r2SCAN+rVV10 gives the reaction Mo(NtBu)2(NMe2)* + H2 → MoH(NtBu)2* + HNMe2 on AlN(0001), with NH2 on three in four of the top Al atoms and NH3 on the rest, carrying the product of N-H* + Mo(NtBu)2(NMe2)2 → N-Mo(NtBu)2(NMe2)* + HNMe2 (A = 1.00 nm² per cell) (remark: the polar slab has an unscreened field; the precursor's own reaction is doubtful; the reference surface relaxed to a lower form) a q_B(reacting Mo, TS) from Bader charge analysis of 2.22 e and a q_B(reacting N, TS) from Bader charge analysis of -1.19 e.

r²SCAN gives an O atom (bonded to 1 Ga and 2 Zn; 3.64 Å from the defect) at an O vacancy holding one H (charge -1; as H on metal; the missing O was bonded to 2 Ga and 1 Zn; nearest metals Ga at 1.7 Å, Zn at 1.8 Å, Ga at 2.5 Å, Zn at 3.1 Å and Zn at 3.3 Å) in a-GaZnO (Ga:Zn = 1:5) (remark: not checked against measurements; a learned potential made the glass; metals trap two of the electrons, and in HSE06 such forms are almost never as stable as charge +1; without the cell's charged background, about 0.2 eV higher per unit of positive charge; with the core hole its sign may differ) an O 1s binding energy shift without final-state effects, relative to the O average in the defect-free film of -0.29 eV and an initial-state ΔBE(O 1s) vs. the same atom without the defect of -0.08 eV.

rev-vdW-DF2//r2SCAN+rVV10 predicts that CF3COOH adsorbed on clean TiN(100) surface (A = 1.16 nm² per cell) (remark: not checked against measurements) has a molecular adsorption energy (negative if bound) of -1.25 eV.

rev-vdW-DF2 gives the surface reaction NH2* + O* ⟶ NH* + OH* on the Mo(110) slab (remark: this method missed its lab check) a transition-state energy relative to the separately adsorbed reactants of 1.00 eV.

transition-state theory on rev-vdW-DF2//r2SCAN+rVV10 gives the reaction SiH2Cl2 → SiH2Cl* + Cl* (dissociative adsorption) on clean Cu(111) (A = 0.88 nm² per surface cell) (remark: r2SCAN+rVV10 missed its lab check on barriers) a log10 of the rate constant in s⁻¹ from the adsorbed state at 300 °C of 8.9 and a log10 of the rate constant in s⁻¹ from the adsorbed state at 400 °C of 9.5.

ωB97M-V/SMD//B3LYP-D4 predicts that the aqueous cleavage of the Si-N bond of Si(SiH3)(NH2)2-NHSiH3 (a cluster model of silicon-rich nitride) by F⁻ (microsolvated by 3 extra waters, 1 mol/L etchant, associative route) (remark: this method missed its lab check; the vibrations don't confirm a saddle) has a TS3 electronic energy (Si-N bond breaks, vs. free reactants) of 7.1 kJ mol⁻¹.

rev-vdW-DF2 predicts that solid Ru(C12H12) (C12H12 has SMILES c1c[cH-]c(CCc2ccc[cH-]2)c1) (molecular crystal, space group Pbca, 8 formula units per primitive cell, hypothetical packing copied from the Fe analogue) (remark: this method missed its lab check on differences between like compounds; this functional's sublimation energies depend on the pseudopotentials) has a static-lattice sublimation energy of 92.6 kJ mol⁻¹, a heat of sublimation at 298 K (approximated as static energy − 2RT) of 87.7 kJ mol⁻¹, a static sublimation energy without molecular relaxation of 94.3 kJ mol⁻¹ and a negative of the intramolecular strain energy in the crystal of -1.6 kJ mol⁻¹.

LDA predicts that GaN (wurtzite), B content 8.33% of cation sites ((0001) film with ε_xx = ε_yy = +1% in the film plane, one Ga44B4N48 SQS supercell, all dipoles reversed together via the layered hexagonal structure) (remark: not checked against measurements) has a ΔE_sw (switching barrier) of 460.5 meV per formula unit and a ΔE between final and initial polarization states, E_final − E_initial, with dopants kept on their original sites of 0.0 meV per formula unit.

transition-state theory on HSE06-D3(BJ)//r2SCAN+rVV10 with a ωB97M-V cluster correction predicts that the reaction SiH3CH3(g) + H* → SiH2CH3* + H2(g) (exchange with a surface group; the two bonds swap partners) at a surface Ge atom next to Ge on hydrogen-covered Si(001) with a (2×1) reconstruction (in-plane supercell area of 2.36 nm²) (remark: not checked against measurements) has a log10 of the rate constant (s⁻¹) for reaction from the adsorbed state at 800 °C of 2.4.

RPBE on r2SCAN+rVV10 geometries predicts that one Sn atom on free-standing graphene with a six-atom hole (one ring) (remark: the same calculation in r2SCAN+rVV10 missed its lab check) has an E_ads at the most favorable site, referenced to the isolated atom, positive for binding of 5.55 eV and a ΔE_min (ref. adatom on pristine sheet) of -5.58 eV.

HSE06 on r2SCAN geometries gives an O atom (bonded to 1 In, 1 Ga and 1 Zn; 2.52 Å from the defect) at interstitial H (charge -1; as H on metal; nearest metals In at 1.8 Å, Zn at 2.0 Å, Zn at 2.5 Å, Ga at 3.2 Å and Zn at 3.2 Å) in non-crystalline InGaZnO4 formed by cooling at 270 kelvin per picosecond (remark: such values missed their lab check; a learned potential made the glass; usually not the lowest form at this charge; includes a lasting rearrangement of the glass) a ¹⁷O quadrupole coupling C_Q (eQV_zz/h) of 6.39 MHz.

dielectric-dependent range-separated hybrid r2SCAN gives CN at an selenium site in freestanding monolayer 2H-MoSe2 (remark: such values missed their lab check) a trap level E_t − E_v (+/0) of 1.09 eV, a trap depth E_c − E_t (+/0) of 1.34 eV, an ε(+1/0) vs. vacuum of -4.89 eV, a trap level E_t − E_v (0/-) of 1.86 eV, a trap depth E_c − E_t (0/-) of 0.58 eV and an ε(0/-1) vs. vacuum of -4.13 eV.

PBEsol ΔSCF on r2SCAN+rVV10 geometries gives a Co atom (bonded to 7 C, and to Hf of the surface) of intact adsorbed CoCp(CO)2 on HfO2(-111) (monoclinic, hydroxylated, 2.3 terminal OH nm⁻² + 2.3 bridging OH nm⁻²) (0.76 nm⁻² coverage) (remark: its lab check passed, but had no case like this; its calibration, in a metal, may not carry over; a bond of the surface opens; less sure for a transition metal in a compound) an E_B(Co 2p3/2) (adsorbate-free surface E_vac = 0, calibrated to one experimental line) of 785.03 eV.

LDA predicts that Pca2₁ HfO2 with 18.8% Cr on cation sites, compensated by vacancies on 4.69% of O sites (at zero stress, single quasirandom Hf26Cr6O61 supercell without domain walls, tensor axes: 1 long axis, 3 along P (P = 0 in fluorite)) (remark: not checked against measurements; uncertain, as one strain is very soft) has a piezoelectric coefficient d33 of -4.5 pm/V, a piezoelectric coefficient d31 of 0.1 pm/V, a piezoelectric coefficient d32 of -2.2 pm/V, a piezoelectric coefficient d15 of -8.8 pm/V and a piezoelectric coefficient d24 of 4.7 pm/V.

r2SCAN+rVV10 predicts that one Ar atom in amorphous Si30B8O72 (borosilicate glass, 4 B : 15 Si) (one simulation cell's bottleneck, Si7B3O10 ring, centered 2.34 Å from the closest atom of the pristine glass, closest contact Ar···B = 2.71 Å) (remark: the glass is a bond-switching model) has a hop length of 5.0 Å, a greatest start-to-end displacement of an atom of the glass matrix in the activated hop of 0.2 Å, a single-hop migration barrier from the shallower site (coarser settings) of 0.50 eV and a single-hop migration barrier from the deeper site (coarser settings) of 0.68 eV.

LAK on r2SCAN geometries gives an In atom (with a share of the trapped electrons; neighbours O at 2.13, 2.24, 2.27 and 2.35 Å; nearest metal Zn at 2.73 Å; 3.96 Å from the defect) at interstitial H (charge -1; as a hydroxyl; nearest metals Ga at 2.4 Å, In at 2.7 Å, In at 2.9 Å, Zn at 2.9 Å and In at 3.1 Å) in a-In–Ga–Zn–O with cation ratio In:Ga:Zn = 2:1:1 (remark: such values missed their lab check, which had only other elements; a learned potential made the glass; the structure isn't a minimum in HSE06; it may ionize in a larger cell; metals trap two of the electrons, and in HSE06 such forms are almost never as stable as charge +1; includes a lasting rearrangement of the glass) a ¹¹⁵In nuclear quadrupole coupling constant (C_Q) of -280 MHz and a quadrupole asymmetry parameter η of 0.33.

r²SCAN predicts that interstitial B at the perfect 60° dislocation in Si (Fd-3m, No. 227) (Burgers vector 1/2⟨110⟩, line along ⟨110⟩, glide plane (111), core structure: glide set, with a 5/7 ring and its core atoms paired along the line, one defect per 15.4 Å of line) (remark: not checked against measurements) has a bulk defect level (+1/-1) above E_v of 0.64 eV.

LAK on r2SCAN geometries predicts that an O atom (neighbours Ga at 1.85 Å (which has 4 O), Ga at 1.85 Å (4 O), Zn at 1.89 Å (3 O); 2.84 Å from the defect) at an O vacancy (charge 0; the missing O was bonded to 2 Ga and 1 Zn; nearest metals Ga at 1.5 Å, Ga at 1.8 Å, Zn at 2.7 Å, Ga at 3.4 Å and Zn at 3.5 Å) in a-In–Ga–Zn–O with cation ratio In:Ga:Zn = 1:3:2 (remark: such values missed their lab check; a learned potential made the glass) has a ¹⁷O quadrupole coupling C_Q (eQV_zz/h) of 5.15 MHz and a quadrupole asymmetry parameter η of 0.24.

ωB97M-V/C-PCM//B3LYP-D4 gives aqueous-phase scission of the silicon–germanium bond in SiH(GeH3)(SiH3)-GeH3 (a molecular model for SiGe) by the HF2⁻ ion (microsolvated by 3 extra waters, 1 mol/L etchant, associative route) (remark: this method missed its lab check; ωB97M-V's barriers for Ge and SiGe are far above those from measured etch rates) a ΔG‡(25 °C, largest rise from reactants or any earlier minimum) of 103.5 kJ mol⁻¹ and a log₁₀(k_TST/s⁻¹) per bond (25 °C, [etchant] = 1 M) of -5.3.

HSE06 predicts that B on C's site next to a vacancy of C in 3C-SiC (F-43m) (in its lowest form at each charge) (remark: not checked against measurements) has an ε(0/-1) − E_VBM at ΔV/V = -1.5% (hydrostatic) of 2.011 eV, an ε(0/-1) − E_VBM at ΔV/V = +1.5% (hydrostatic) of 2.040 eV, an ε(0/-1) − E_VBM at -2% (001) biaxial strain, lowest-energy orientation of 1.657 eV, an ε(0/-1) − E_VBM at +2% (001) biaxial strain, lowest-energy orientation of 1.788 eV, a thermodynamic transition level (0/-1) relative to the valence band maximum, uniaxial stress along [110] giving -1% strain, energetically preferred orientation of 1.883 eV and a thermodynamic transition level (0/-1) relative to the valence band maximum, uniaxial stress along [110] giving +1% strain, energetically preferred orientation of 1.957 eV.

r²SCAN gives an O atom (bonded to 2 In, 1 Ga and 1 Zn; to 1 In, 1 Ga and 1 Zn without the defect; 2.64 Å from the defect) at interstitial H (charge -1; as H on metal; nearest metals Zn at 1.7 Å, In at 1.9 Å, Ga at 2.4 Å, Zn at 3.2 Å and In at 3.3 Å) in a-In–Ga–Zn–O with cation ratio In:Ga:Zn = 3:1:2 (remark: not checked against measurements; a learned potential made the glass; usually not the lowest form at this charge; without the cell's charged background, about 0.2 eV higher per unit of positive charge; with the core hole its sign may differ) an O 1s binding energy shift without final-state effects, relative to the O average in the defect-free film of -0.37 eV and an initial-state ΔBE(O 1s) vs. the same atom without the defect of -0.22 eV.

ωB97M-V//ωB97X-D3(BJ) predicts that the gas-phase dedimerization of (InBr3)2 to 2 InBr3 (remark: not checked against measurements) has a BDE(0 K) of 1.18 eV.

HSE06 on r2SCAN geometries gives the recoil ejection of H from the surface of β-phase Si3N4(0001) functionalized with 6.0 NH2 nm⁻² and 6.0 NH nm⁻² (PKA: outermost H with 1 H–N bond to the surface, direction: outward normal, cell: 1.50 nm², temperature: 0 K) (remark: not checked against measurements) a neutral H removal energy at frozen geometry of 4.97 eV.

r2SCAN with HSE06 band edges + a polaron self-interaction correction gives an aluminum interstitial in t-ZrO2 (remark: a lower state may be missing; a charge may not be stable; such peaks were too low in GaN) a photoluminescence peak energy for radiative recombination of a valence-band hole with the defect in charge state +2 of 3.84 eV.